| crystal | case | functional | remark | IR intensity per cell with the field normal to the surface [km/mol] |
|---|---|---|---|---|
| (2×1) Si(001) with H termination everywhere else | band of the scissor of BH2 bonded to Ge and Si (one mode per cell) at the reacting site after the step B2H6(g) → BH3* + BH3(g) (at the two atoms of one dimer (bare Si and bare Ge)), 2.4 nm² supercell | PBEsol | not checked against measurements; the product may have lower forms | 10 |